* chalcopyrite-type zinc silicon phosphide, (110) face, outermost layer ZnSiP$_{2}$, subsurface ZnSiP$_{2}$: r²SCAN unoccupied surface-state depth (E$_{c}$ − E$_{ss}$) 0.56 eV, mean of the two principal surface stresses (tension positive) 0.8 N/m
* B2AsP (I-42d), (101) surface, ending in half a plane of B over As: r²SCAN unoccupied surface-state depth (E$_{c}$ − E$_{ss}$) 0.83 eV, mean of the two principal surface stresses (tension positive) 5.0 N/m